First-principles data

[PET-OMat-S (machine-learned potential)] Mn8BC3 (P422): volume = 8.6 Å³/atom